Computed values

| Formula | System | Method | Change in the slab's outward dipole per supercell on going from the initial surface to the saddle point [e Å] | Hirshfeld atomic charge q of the H reaction center at the transition state [e] | Hirshfeld atomic charge q of the In reaction center at the transition state [e] | Hirshfeld atomic charge q of the C reaction center at the transition state [e] | Outward dipole moment change Δμ per cell after the reaction step, relative to the surface before it, excluding any gas-phase product [e Å] |
|---|---|---|---|---|---|---|---|
| Si(111), with one OH on each top Si atom | reaction O-H* + InMe3 → O-InMe2* + CH4 (first ligand exchange), 1.15 nm² cell | r2SCAN+rVV10 | 0.11 | 0.07 | 0.57 | -0.24 | 0.05 |